Calculated properties

Crystal & Symmetry & Method & Largest zero-frequency second-harmonic coefficient d for co-polarized fields [pm/V] & Static Kurtz–Perry effective NLO coefficient d_KP [pm/V] \\
\hline
AgZnPO4 & P21/c & the static χ⁽²⁾, static, by perturbation theory & 0.00 & 0.00 \\
Li2CaTiO4 & Pnma & the static χ⁽²⁾, static, by perturbation theory & 0.00 & 0.00 \\
Tl3TaS4 & I-43m & r2SCAN, static, by perturbation theory & 9.55 & 6.99 \\
Li3GaGeO5 & Pna21 & r2SCAN, static, by perturbation theory & 0.61 & 0.31 \\